Calculated properties

Compound	System	Theory	Remark	H_rel (298 K, separated reactants as zero) [kJ/mol]
product adduct in the gas-phase ligand-exchange reaction of ReCl5 with SiH2I2 to give ReCl4I and SiH2ClI	triplet state	r2SCAN-D4//ωB97X-D3(BJ)	not checked against measurements; strong spin-orbit coupling is left out	-36.1
association complex formed by MoHCl3 and AlH3 in the gas phase before they exchange ligands to yield MoH2Cl2 and AlH2Cl	triplet state	r2SCAN-D4//ωB97X-D3(BJ)	not checked against measurements	-102.7
reactant complex of the gas-phase reaction MoH2Cp2 + Si(OCH3)(OSiH3)3 → MoH2(CH3O)Cp + Si(OSiH3)3(cyclo[CHCHCHCHCH])	singlet; second reactant: a molecular model of a methoxy group; surface modeled: silica	PBE0-D3(BJ)//ωB97X-D3(BJ)	not checked against measurements	-30.7
the reactant complex of the gas-phase protolysis Cu(acac)2 + (CH3)2NNH2 → Cu(CH3N(CH3)NH)(acac) + Hacac	doublet; Hacac: acetylacetone (enol), acac: acetylacetonate	r2SCAN-D4//ωB97X-D3(BJ)	not checked against measurements	-54.5
association complex formed by SnH(CH3)3 and AlH3 in the gas phase before they exchange ligands to yield SnH2(CH3)2 and AlH2(CH3)	in the singlet electronic state	r2SCAN-D4//ωB97X-D3(BJ)	not checked against measurements	-53.5
reactant complex of the gas-phase ligand exchange Co(tmeda)Cl2 + AlH(CH3)2 → CoH(tmeda)Cl + Al(CH3)2Cl	quartet; tmeda: tetramethylethylenediamine	ωB97M-V//ωB97X-D3(BJ)	not checked against measurements	-90.3
the reactant complex of the gas-phase ligand exchange Ti(N(CH3)2)4 + AlI3 → Ti(N(CH3)2)3I + Al(N(CH3)2)I2	singlet	PBE0-D3(BJ)//ωB97X-D3(BJ)	not checked against measurements	-177.1
the reactant complex of the gas-phase ligand exchange ReF6 + Zn(C2H5)2 → Re(C2H5)F5 + Zn(C2H5)F	doublet	PW6B95-D3(BJ)//ωB97X-D3(BJ)	not checked against measurements; strong spin-orbit coupling is left out	-16.7
the reactant complex of the gas-phase protolysis WO(OH)3F + H2O → WO(OH)4 + HF	singlet	ωB97M-V//ωB97X-D3(BJ)	not checked against measurements	-49.4
product complex of the gas-phase protolysis Ru(acac)3 + HCl → Ru(acac)2Cl + Hacac	doublet; Hacac: acetylacetone (enol), acac: acetylacetonate	PW6B95-D3(BJ)//ωB97X-D3(BJ)	not checked against measurements	-39.1
reactant complex of the gas-phase oxidative addition Rh(EtCp) + PH3 → RhH(EtCp)(PH2)	triplet state	PW6B95-D3(BJ)//ωB97X-D3(BJ)	not checked against measurements	-147.5
product complex of the gas-phase protolysis IrF6 + CH3C(O)OH → Ir(CH3C(O)O)F5 + HF	total spin 3/2	ωB97M-V//ωB97X-D3(BJ)	not checked against measurements; strong spin-orbit coupling is left out	-20.8
pre-reaction complex of the gas-phase protolysis MoBr4 + HN(CH3)2 → Mo(N(CH3)2)Br3 + HBr	triplet state	ωB97M-V//ωB97X-D3(BJ)	not checked against measurements	-115.7
the reactant complex of the gas-phase ligand exchange Hf(C2H5)Cl3 + Zn(C2H5)2 → Hf(C2H5)2Cl2 + Zn(C2H5)Cl	singlet	PBE0-D3(BJ)//ωB97X-D3(BJ)	not checked against measurements	-20.1
the product complex of the gas-phase ligand exchange Cu(acac)2 + Al(CH3)3 → Cu(acac)(CH3) + Al(acac)(CH3)2	doublet; acac: acetylacetonate	PBE0-D3(BJ)//ωB97X-D3(BJ)	not checked against measurements	-135.2
the reactant complex of the gas-phase insertion SiCl(CH3)3 + GeH2 → CH3GeH2SiCl(CH3)CH3	singlet	r2SCAN-D4//ωB97X-D3(BJ)	not checked against measurements	-49.9